First-principles data

transition-state theory on rev-vdW-DF2//r²SCAN+rVV10 gives the reaction [C4H9O3P]H* + MoCl5 → [C4H9O3P]MoCl4* + HCl at a full inhibitor layer of butylphosphonic acid (bound by BuPO3H2 → PC4H10O3* + ½ H2; 5.9 per nm²) on clean Mo(110) (1.54 nm² supercell, gas pressure 10 Pa) (remark: not checked against measurements; each molecule is taken to wait as the bound ion; from a constrained structure, not a true saddle; the adsorbed precursor is ionized, so this holds only at about one per cell; with estimated vibrations) an Arrhenius activation energy of the reaction from the adsorbed state at 400 °C of 5.03 eV and a log10 k_fwd (k_fwd in s⁻¹, adsorbed reactant) at 400 °C of -25.7.